DFT results

In2SiS4 (space group I222) | r2SCAN+rVV10 | calculated band gap: 1.99 eV
HoCuS₂ (space group P3m1, No. 156) | HSE (remark: 4f levels left out) | calculated band gap: 2.25 eV
ZnThN₂ (space group R-3m, No. 166) | r²SCAN | calculated band gap: 2.35 eV
BaCe(BO₃)₂ (space group R-3, No. 148) | r²SCAN | calculated band gap: 1.98 eV
Li₃BiBr₆ (space group R3, No. 146) | r²SCAN | calculated band gap: 3.76 eV
AuSiP (space group P6₃mc, No. 186) | HSE | calculated band gap: 1.37 eV
ThOCl₂ (space group P2₁/m, No. 11) | DD-r2SCANH with spin-orbit coupling | calculated band gap: 6.72 eV
La₃Ge₄Br (space group P-4m2, No. 115) | r2SCAN+rVV10 | calculated band gap: 0.00 eV